Calculated properties

Q: What does DFT (r2SCAN) give for neutral $\mathrm{V_{O}}$ in AgMoO$_{3}$ (R-3c)?
A: The total magnetic moment change ΔM upon vacancy formation is 0.00 μB.

Q: What does DFT (r2SCAN) give for the (40-1) surface plane of TiGe$_{3}$Si$_{8}$N$_{16}$ (Pm) (remark: may be polar)?
A: The E$_{surf}$ is 2.24 J/m^2.